Simulation summary

At the r²SCAN level, monoclinic Y4N2Te2S (C2/m) shows an E(VB) − E(VB−1) of 0.44 eV.
According to r²SCAN, trigonal CsPa(PO4)2 (P-3) has an E(VB) − E(VB−1) of 0.00 eV.
According to r²SCAN, LiNbO2 (P63/mmc) has an E(VB) − E(VB−1) of 0.18 eV.
According to r²SCAN, SrBi2B4O10 (P-1) has an E(VB) − E(VB−1) of 0.09 eV.
At the r2SCAN+rVV10 level, Rb2Sn2SeS2 (C2/m) shows an E(VB) − E(VB−1) of 0.71 eV.
At the r²SCAN level, monoclinic Na4CaP6O18 (C2/c) shows an E(VB) − E(VB−1) of 0.00 eV.
According to r²SCAN, Zn2(PO4)F (C2/c) has an E(VB) − E(VB−1) of 0.12 eV.
At the r2SCAN+rVV10 level, Al2SeSBr2 (Cm) shows an E(VB) − E(VB−1) of 0.06 eV.
At the r2SCAN+rVV10 level, Tl2SnCl2F4 (C2/m) shows an E(VB) − E(VB−1) of 0.15 eV.
According to r²SCAN, monoclinic Li3Ca2NbO6 (C2/m) has an E(VB) − E(VB−1) of 0.02 eV.
According to r2SCAN+rVV10, triclinic C20H20Br4O8 (P-1) has an E(VB) − E(VB−1) of 0.74 eV.
According to r²SCAN, orthorhombic K2HoWO4(PO4) (Ibca) has an E(VB) − E(VB−1) of 0.00 eV.
According to r2SCAN+rVV10, Tl2HgCl2 (Cmcm) has an E(VB) − E(VB−1) of 1.80 eV.
At the r2SCAN+rVV10 level, orthorhombic Tl4BrCl3 (Pmmm) shows an E(VB) − E(VB−1) of 0.08 eV.
According to r²SCAN, tetragonal HgAl2S4 (I-4) has an E(VB) − E(VB−1) of 0.16 eV.
At the r²SCAN level, monoclinic Li4BiInO6 (C2) shows an E(VB) − E(VB−1) of 0.01 eV.
According to r2SCAN+rVV10, monoclinic Na2TbTmSe4 (P2/m) has an E(VB) − E(VB−1) of 0.00 eV.
At the r²SCAN level, tetragonal Ba6Cu3N5 (P4_2mc) shows an E(VB) − E(VB−1) of 0.20 eV.
At the r²SCAN level, trigonal Cs3AcSb2O8 (P-3m1) shows an E(VB) − E(VB−1) of 0.00 eV.
At the r2SCAN+rVV10 level, triclinic C12H9Br2NO2S (P-1) shows an E(VB) − E(VB−1) of 0.03 eV.
According to r2SCAN+rVV10, monoclinic K2MgThTe4 (P2/m) has an E(VB) − E(VB−1) of 0.12 eV.
At the r²SCAN level, orthorhombic Cu2MgSiSe2S2 (Fmm2) shows an E(VB) − E(VB−1) of 0.00 eV.
At the r²SCAN level, AuAlS2 (P63/mmc) shows an E(VB) − E(VB−1) of 0.04 eV.
At the r2SCAN+rVV10 level, TlPbSeCl (R3m) shows an E(VB) − E(VB−1) of 1.36 eV.
According to r2SCAN+rVV10, triclinic C8H10Br2CdN6O2 (P-1) has an E(VB) − E(VB−1) of 0.00 eV.
According to r2SCAN+rVV10, Si6O7Cl10 (P21/m) has an E(VB) − E(VB−1) of 0.00 eV.
According to r²SCAN, sinoite (Si2ON2) has an E(VB) − E(VB−1) of 0.37 eV.
At the r²SCAN level, rhombohedral K2LiAl3F12 (R-3m) shows an E(VB) − E(VB−1) of 0.00 eV.
At the r2SCAN+rVV10 level, triclinic C10H14N2O2S (P-1) shows an E(VB) − E(VB−1) of 0.12 eV.
At the r2SCAN+rVV10 level, AgAlBrCl3 (P1) shows an E(VB) − E(VB−1) of 0.10 eV.
At the r2SCAN+rVV10 level, orthorhombic CsKLiI3 (Cmcm) shows an E(VB) − E(VB−1) of 0.00 eV.
According to r²SCAN, BiAuF6 (P41212) has an E(VB) − E(VB−1) of 0.00 eV.